Simulation summary

crystal  system  method  remark  transition-state energy for polarization switching, relative to the initial polar state [meV per formula unit]
polar orthorhombic (Pca21) ZrO2  (001) film at +2% biaxial strain, uniform polarization reversal through the tetragonal structure  RPA@r²SCAN on r²SCAN+rVV10 geometries  not checked against measurements  47.7
polar orthorhombic (Pca21) Hf0.5Zr0.5O2 with Sb on 18.8% of the cation sites and compensating vacancies on 4.69% of the O sites  stress-free, one quasi-random Hf13Zr13Sb6O61 cell, uniform polarization reversal with oxygen crossing the cation planes, through Pbcm  HSE06 on r²SCAN+rVV10 geometries  not checked against measurements  197.5
AlN (wurtzite), B content 8.33% of cation sites  (0001) epitaxial film, 0% biaxial strain, alloy modeled by one Al44B4N48 SQS, polarization reversal of 48 formula units along the lowest path found without constraints  DFT-LDA  not checked against measurements  87.8
GaN (wurtzite), Lu content 8.33% of cation sites  (0001) film, 0% biaxial strain, Ga44Lu4N48 SQS cell, homogeneous polarization switching via the h-BN-like structure  HSE06 on r²SCAN+rVV10 geometries  not checked against measurements  516.7